crystal; space group; system; experiment; functional; remark; E_form [eV per atom]
Pb2Si3Ge5; C2; -; -; r2SCAN; -; 0.14
SbGaSe2Te; C2/m, No. 12; -; -; PET-OMat-S (machine-learned potential); doubtful: it includes the strain energy of another functional's geometry; -0.21
Ta9Co2S6; P-62m, No. 189; -; -; SevenNet-l3i5 (machine-learned potential); -; -0.76
Na2TaNbO6; R3m; -; -; PBE; -; -2.64
TaWMo; Fmm2, No. 42; -; -; PBE; -; -0.08
Ca2CrReO6; Fm-3m, No. 225; -; -; SCAN; doubtful: it includes the strain energy of another functional's geometry; -2.56
HgZnSeTe; R3m, No. 160; -; -; LDA; -; -0.26
PtPdTe2Se2; Pm, No. 6; 2D slab, 1 layer; -; vdW-DF-cx; doubtful: it includes the strain energy of another functional's geometry; -0.16
WVSe2S2; -; 2D slab; -; PET-OMat-S (machine-learned potential); -; -0.76
Hf3Sb2S3; P-62m, No. 189; -; -; LDA; doubtful: it includes the strain energy of another functional's geometry; -1.08
Cd2HfSnO6; Cm, No. 8; -; -; PW91; doubtful: it includes the strain energy of another functional's geometry; -1.96
Ag6In8BiSb; Cm, No. 8; -; -; r2SCAN+rVV10; -; 0.03
Zr3Ru3V2Si; P-6, No. 174; -; -; PBE; -; -0.40
Al5InAs3P3; P1, No. 1; -; -; MACE-MPA-0+D3(BJ) (machine-learned potential); -; -0.44
O3I; P-1; -; -; PBE+D3(BJ); doubtful; -0.29
rock-salt ScS; -; -; formation enthalpy = -413 kJ/mol (NaCl type, 298 K); PBE; doubtful: it includes the strain energy of another functional's geometry; -1.88